Calculated properties

hexagonal ZnS(10-10) [4H polytype]/Ag3PS4(010) heterointerface | r2SCAN+rVV10 with HSE06 band edges | valence offset (film less substrate): -0.482 eV | conduction offset (film less substrate): 0.663 eV